Simulation summary

crystal & space group & theory & result \\
\hline
vanadium disilicide & Fddd & r2SCAN & CIE L* 76; a* 0.00; colour coordinate b* 6; chroma in the CIE L*a*b* colour space 6 \\
AlTlO$_{2}$ & R32 & r²SCAN shifted to the HSE06 gap & long-wavelength index of refraction 2.20; clamped-ion dielectric permittivity ε(∞) 4.86; refractive index at 589 nm 2.31; static electronic birefringence 0.076; birefringence (λ = 589 nm) 0.102; ν$_{d}$ 15 \\
Pu$_{2}$AsI$_{2}$ & P$\bar{3}$m1 & r²SCAN+rVV10 & shortest Pu–As distance 2.93 Å; shortest Pu–I distance 3.19 Å \\
Hf2C & P-3m1 & r2SCAN & reflectivity at 450 nm 33 %; reflectivity at 550 nm 35 %; reflectivity at 633 nm 42 %; reflectivity at 650 nm 41 % \\
RbLaMgTe3 & Cmcm & r²SCAN+rVV10 shifted to the HSE06 gap & refractive index n$_{a}$ at 589 nm 2.73; refractive index at 589 nm for light polarized along b 2.53; refractive index at 589 nm for light polarized along c 2.66 \\
InZr$_{2}$Sc & Cmcm & r2SCAN & average volume per atom 23 Å³ per atom \\
Ga$_{6}$Cr$_{2}$Zr$_{3}$ & Pmmn & r2SCAN & Ga 4p orbital occupancy per atom 2.2; Ga 4p-band center vs. E$_{F}$ (occupied states) -3.24 eV \\
W$_{2}$Nb$_{5}$Ta & I4/mmm & r2SCAN & reflectivity at 450 nm 55 %; reflectivity at 550 nm 55 %; reflectivity at 633 nm 56 %; reflectivity at 650 nm 57 % \\